First-principles data

At the BEEF-vdW level, FeCoAl2 in I4/mmm shows a calculated band gap of 0.0 eV.
According to DFT-r2SCAN, TaNiGa in Cmcm (-3% biaxial strain in the (010) plane, other dimensions held) has a calculated band gap of 0.0 eV.
According to DFT (LDA), Nb$_2$WIrO$_8$ in Imm2 has a N(E) within ~0.4 eV of E$_F$ of 0.401 states/eV per atom.
According to DFT-HSE06, HfSn2PtS8 in P3m1 (+3.6% biaxial strain in the (0001) plane, other dimensions held) has a calculated lowest direct bandgap of 2.089 eV and a median optical transition energy E$_{med}$ of 5.241 eV.
According to DFT-r2SCAN, In$_2$Ga$_2$P$_3$As in Pm (+1.5% biaxial strain in the (001) plane) has a maximum first-shell P–neighbour separation r$_{max}$ of 2.564 Å and an out-of-plane strain normal to (001) of -0.732 %.
According to DFT (LDA), MoNi4Pd2Zn in P-4m2 has a calculated band gap of 0.0 eV.
According to DFT-HSE06, GaBPAs in Pmm2 has a calculated band gap of 0.9 eV.
According to DFT (LDA), Ca$_2$MnI$_6$ in P$\bar{3}$1m (remark: doubtful) has a m$_h$* (harmonic average over directions) of 0.906 m₀.